Computed values

[r2SCAN+rVV10] CaTa₄O₁₁ (P6₃22, No. 182): volumetric mass density = 7.63 g/cc, energy above the convex hull of competing phases = -7 meV/atom, E_coh = 7.44 eV/atom [lab value: density = 7.54 g/cm³ (calciotantite)]
[derived from Eliashberg theory (on r2SCAN's linear response, with PBEsol's spin-orbit correction)] HfZr2N (C2221), spin-orbit: if heavy: clean-limit depairing current density = 0.00 MA/cm²
[strained cells' levels (r2SCAN, without spin-orbit coupling)] Ag2MgGeSe4 (I-4): hole deformation potential Ξ_h = 1.7 eV
[r2SCAN] ErYAl2O6 (Pmc21): E_form = -3.7 eV/atom
[r2SCAN+rVV10] KInTe₂ (I4/mcm, No. 140), (110) slab (remark: may be polar): specific surface energy = 0.8 J/m^2
[r2SCAN] SrGe₂ (Pnma, No. 62): highest AO figure of merit for longitudinal acoustic waves = 383.34 10⁻¹⁵ s³/kg, maximum Brillouin figure of merit n⁷p²/(ρv) = 15459 10⁻⁹ m² s/kg, mean refractive index change per unit pressure = 79.40 10⁻³ per GPa, maximum stress-optic coefficient = 55.1 per TPa
[r2SCAN+rVV10] La₆FeTl₂ (C2/m, No. 12), (001) slab, no spin: electron work function = 2.9 eV
[r2SCAN] PmZn3 (P63/mmc): E_form = -0.3 eV/atom
[r2SCAN+rVV10] CsLiCdTe₂ (I4̄m2, No. 119): r2SCAN-BTE phonon thermal conductivity at 300 K, maximised over all directions = 1.49 W/m·K
[r2SCAN+rVV10] BaSn(PO₄)₂ (C2/m, No. 12), (112̄) slab: valence band maximum below the vacuum level = 7.4 eV
[ensemble Monte Carlo (on r2SCAN's valleys corrected by HSE06)] CsMg₄P₃ (P4/mmm, No. 123): peak electron drift velocity = 1.22 10⁷ cm/s, field required for 90% of maximum electron velocity = 150 kV/cm, electron mobility parallel to the electric field (Monte Carlo) = 100 cm²/Vs, average electron energy at 100 kV/cm = 0.088 eV, average electron velocity over the first 50 nm at 100 kV/cm = 0.80 10⁷ cm/s, electron v_d (100 kV/cm) = 0.84 10⁷ cm/s
[r2SCAN] Pr₂Ga (Pnma, No. 62): spectral bandwidth of optical hyperbolicity = 0.00 eV, chroma in the L*a*b* color space = 0.0, CIE L* = 80, a* = 0.00, b* (yellowness/blueness) = 0.0, lowest principal plasma energy = 1.98 eV
[r2SCAN+U, with HSE06's ε∞] CrTiSbO₆ (P4̄2₁m, No. 113): highest optical phonon frequency for q → 0 including the nonanalytic term = 823 cm⁻¹, Δn(0) = 1.88
[HSE06] Ag2HgGeTe3Se (Cm), temperature: 300 (remark: k-mesh untested): lattice thermal conductivity along the most conductive direction at 300 K from the Boltzmann transport equation with HSE06 = 0.50 W/m·K, κ_L,avg (300 K, isotopically pure, BTE, HSE06) = 0.48 W/m·K, BTE-calculated a-axis lattice thermal conductivity κ_L at T = 300 K at the HSE06 level = 0.45 W/m·K, κ_L along b at 300 K (BTE, HSE06) = 0.50 W/m·K, HSE06 lattice thermal conductivity κ_lat in the c direction at 300 K from the phonon Boltzmann equation = 0.48 W/m·K
[r2SCAN] Ga₃BO₆ (Pnma, No. 62): volumetric mass density = 5.72 g/cc, energy above the convex hull of competing phases = 24 meV/atom, E_coh = 5.37 eV/atom
[r2SCAN with independent particles and HSE06's gap, where absorption reaches 1 per μm] GdInO3 (P63cm) (remark: by direct transitions alone, 0.37 eV above the indirect gap): photon energy at which the absorption coefficient reaches 1 μm⁻¹ = 3.81 eV
[PBEsol] MgHgTe2 (I-42d), temperature: 300: lattice thermal conductivity along the most conductive direction at 300 K from the Boltzmann transport equation with PBEsol = 0.93 W/m·K, κ_l,avg (300 K, isotopically pure, BTE, PBEsol) = 0.92 W/m·K, relative contribution of four-phonon processes to the scattering of heat-carrying modes at 300 K, from the Boltzmann transport equation with the PBEsol functional = 33.4 %, thermal-conductivity-weighted median phonon mean free path Λ_50 at 300 K (Boltzmann transport, PBEsol) = 53.3 nm, κ_L along a at 300 K (PBEsol, phonon BTE) = 0.91 W/m·K, κ_L along b at 300 K (BTE, PBEsol) = 0.91 W/m·K
[r2SCAN] Sr₆ZrO₈ (Fm3̄m, No. 225): magnetic moment per atom = 0.0 Bohr magnetons per atom
[derived from AMSET without the carriers' screening of phonons (r2SCAN's bands fitted to HSE06's, with spin-orbit coupling), and from the phonons' Boltzmann equation (r2SCAN+rVV10)] Ga2AlTe3 (C2/m): peak p-type ZT at 600 K with the lattice thermal conductivity scaled from 300 K = 0.251
[derived from perturbation theory for the dielectric response (r2SCAN)] Bi2TiO5 (Cmc21): largest principal refractive index = 2.29, largest principal value of Z*(Ti) = 5.30 e
[r2SCAN] Cd₂TeO₅ (C2/c, No. 15), (100) slab: specific surface energy = 0.8 J/m^2
[HSE06] BiInTe₂ (R3̄m, No. 166): Λ_50 at 300 K (phonon BTE, HSE06) = 5.7 nm, 4ph share of the total scattering rate of heat-carrying phonons at 300 K (HSE06 phonon BTE) = 18.6 %
[HSE06] zircon-type DyAsO₄: BTE-calculated a-axis lattice thermal conductivity κ_L at T = 300 K at the HSE06 level = 9.03 W/m·K, κ_L along b at 300 K (BTE, HSE06) = 9.03 W/m·K, HSE06 lattice thermal conductivity κ_lat in the c direction at 300 K from the phonon Boltzmann equation = 11.98 W/m·K, Λ_50 at 300 K (phonon BTE, HSE06) = 44.9 nm, κ_L,avg (300 K, isotopically pure, BTE, HSE06) = 10.04 W/m·K, 4ph share of the total scattering rate of heat-carrying phonons at 300 K (HSE06 phonon BTE) = 4.7 %
[HSE06] Mg6TiO8 (Fm-3m): magnetic moment per atom = 0.0 Bohr magnetons per atom